First-principles data

* Ga4Co6FeMn in I4/mmm: DFT-LDA (remark: doubtful: it includes the strain energy of another functional's geometry) energy of mixing from FeCo3Ga2 and MnCo3Ga2 in the P4/mmm structure -1.202 meV/atom